[TASK] a regular Si-Si bond with added 2 H near the interface of Si4O5N2 on Si(001), 0.1 Å into the amorphous Si4O5N2 from interface 2 (remark: one site in one model; one charge is only metastable; the passivant doesn't stay bonded at the defect; the defect moves or rebonds away from this site; includes a wider rearrangement of the stack; the same calculation in HSE06 missed its lab check): Fermi energy relative to the Si VBM at which charge states +1 and 0 are equally stable = -1.38 eV
[r2SCAN meta-GGA] regular Si-Si bond with added H and OH near the interface of SiO2 on Si(001) (model 3), 1.6 Å deep in Si, measured from interface 1 (remark: one site in one model; one charge is only metastable; a lower structure may be missing; its depth differs with its charge; the same calculation in HSE06 missed its lab check): Fermi energy relative to the Si VBM at which charge states +2 and 0 are equally stable = -0.23 eV
[TASK] O vacancy decorated with 2 H atoms in the interfacial region of HfSiO4 on Si(001), 0.4 Å into amorphous HfSiO4 from interface 1, the upper Si(001) face against HfSiO4 (remark: one site in one model; the passivant doesn't stay bonded at the defect; its depth differs with its charge; the same calculation in HSE06 missed its lab check): Fermi energy relative to the Si VBM at which charge states +2 and 0 are equally stable = 0.15 eV
[HISS] H-decorated N_Si near the (001) Si–HfO2 interface, 1.8 Å below the upper HfO2/Si(001) interface (interface 1), in the Si (remark: one site in one model; a metastable level in HSE06; the passivant doesn't stay bonded at the defect; includes a wider rearrangement of the stack; the same calculation in HSE06 missed its lab check): Fermi energy relative to the Si VBM at which charge states +2 and +1 are equally stable = 0.10 eV
[TASK] interstitial H near the Si(111)/Si3N4 interface, z = 0.9 Å into a-Si3N4 (z = 0 at interface 1), nearest bonded atoms 1 N at q = +1 and 1 N at q = -1 (remark: one site in one model; one charge is only metastable; the H stays a proton, with its electrons on the stack's own atoms; the same calculation in HSE06 missed its lab check): Fermi energy relative to the Si VBM at which charge states +1 and 0 are equally stable = 1.42 eV
[TASK] interstitial H near the interface of Al2O3 on Si(001), 3.7 Å into the Si from interface 1, the upper (001) face of Si against Al2O3, bonded to 2 Si at charge +1, bonded to 1 Si at charge -1 (remark: one site in one model; the same calculation in HSE06 missed its lab check): Fermi energy relative to the Si VBM at which charge states 0 and -1 are equally stable = 0.74 eV